formula	symmetry	case	method	remark	result
AsCoS	Pmn2$_1$	(010) face, 4.5 Å film	r2SCAN	-	density of states N(E) averaged over approximately E$_F$ ± 0.2 eV 0.509 states/eV per atom
AgIn$_3$	P$\bar{6}$m2	(11$\bar{2}$0) face, 8.1 Å film	AM05	-	density of states N(E) averaged over approximately E$_F$ ± 0.2 eV 0.443 states/eV per atom
BaPt$_2$Y	P4/mmm	(110) face, 5.0 Å film	PBEsol	doubtful	density of states N(E) averaged over approximately E$_F$ ± 0.2 eV 0.479 states/eV per atom
AgAl$_3$Y$_4$	P4/mmm	-	HSE06	-	density of states N(E) averaged over approximately E$_F$ ± 0.2 eV 0.432 states/eV per atom
CLaSc	Pmmn	-	r2SCAN+SOC	-	density of states N(E) averaged over approximately E$_F$ ± 0.2 eV 0.846 states/eV per atom
Ti4InGeC2	P-6m2	(11-20) surface, 7.7 Å film	HSE06	-	density of states N(E) averaged over approximately E$_F$ ± 0.2 eV 0.352 states/eV per atom
C$_3$Sc$_2$W$_2$	C2/m	(001) face, 10.3 Å film	r2SCAN+SOC	-	density of states N(E) averaged over approximately E$_F$ ± 0.2 eV 0.541 states/eV per atom
Al$_4$Ir$_2$NiRu	P4mm	(110) face, 10.5 Å film	r2SCAN+rVV10	-	density of states N(E) averaged over approximately E$_F$ ± 0.2 eV 0.382 states/eV per atom
Al$_5$NiRh$_2$Ru$_2$	-	(110)-oriented slab, about 8 Å thick, with Ir for the outermost Ru	PBEsol	-	density of states N(E) averaged over approximately E$_F$ ± 0.2 eV 0.468 states/eV per atom
AuCoIn	P3m1	(11$\bar{2}$0) face, 8.9 Å film	HSEsol	-	density of states N(E) averaged over approximately E$_F$ ± 0.2 eV 0.289 states/eV per atom; electron spin polarization in an energy window around E$_F$ -0.61 %; max. atomic spin moment m$_s$ 2.014 μB
AlInZr$_2$	I$\bar{4}$m2	(100) face, 10.4 Å film	r2SCAN+D3(BJ)-ATM	-	density of states N(E) averaged over approximately E$_F$ ± 0.2 eV 0.796 states/eV per atom
IrPtGe4	-	(110) film, about 8 Å thick, with Pd for the outermost Ir	optB88-vdW	-	density of states N(E) averaged over approximately E$_F$ ± 0.2 eV 0.402 states/eV per atom
AlMgNi$_2$	Fm$\bar{3}$m	-	r2SCAN	-	density of states N(E) averaged over approximately E$_F$ ± 0.2 eV 0.564 states/eV per atom; ⟨v$_F$⟩ 5.768 10⁵ m/s
GaIn$_5$Mg$_4$	-	(001)-oriented slab, about 14 Å thick (on the ordered crystal's own axes), with Pb for the outermost In	LDA	-	density of states N(E) averaged over approximately E$_F$ ± 0.2 eV 0.441 states/eV per atom
Bi$_2$SY$_3$	P$\bar{3}$m1	(11$\bar{2}$0) face, 8.4 Å film	HSE06	-	density of states N(E) averaged over approximately E$_F$ ± 0.2 eV 0.302 states/eV per atom
Ir$_4$Ru	I4/m	(100) face, 12.1 Å film	LDA	-	density of states N(E) averaged over approximately E$_F$ ± 0.2 eV 1.166 states/eV per atom